Task: estimate the PBE0-D3(BJ)//ωB97X-D3(BJ) result for the gas-phase proton-transfer reaction WO₂Cl₂ + HBr → WO₂BrCl + HCl (remark: the same calculation in ωB97M-V missed its lab check on transition metals' reaction enthalpies).
Answer: molar reaction enthalpy Δ_rH at T = 298 K -3.2 kJ mol⁻¹

Task: estimate the r2SCAN+rVV10 result for Sr+Nb co-substituted ZrO₂ with the tetragonal P42/nmc structure (cation-site fractions: 3.12% Sr, 6.25% Nb) (fully relaxed, single Zr₂₉Nb₂SrO₆₄ SQS).
Answer: average QTAIM atomic charge of Nb 2.83 e, average QTAIM atomic charge of Zr 2.70 e, average QTAIM atomic charge of Sr 1.59 e and average QTAIM atomic charge of O -1.34 e

Q: What does r2SCAN+rVV10 give for the band of the Si-H stretch of SiH bonded to Ge and two Si (one mode per cell) at the reacting site after the step SiH3CH3(g) → SiH2CH3* + H* (at two bonded surface atoms (bare Ge and bare Ge)) on Si(110) slab with H atoms on the remaining surface sites (simulation cell of 1.3 nm²) (remark: not checked against measurements; the product may have lower forms)?
A: The absolute IR intensity A per cell (E-field perpendicular to the surface) is 8.4 km/mol.

Q: What does r2SCAN-D4//ωB97X-D3(BJ) give for the reactant complex (RC) for the ligand-exchange reaction WOF₄ + SiCl(CH₃)₃ → WOClF₃ + SiF(CH₃)₃ in the gas phase (spin-zero state) (remark: not checked against measurements)?
A: The 298 K enthalpy referenced to the isolated reactants is -42.8 kJ mol⁻¹.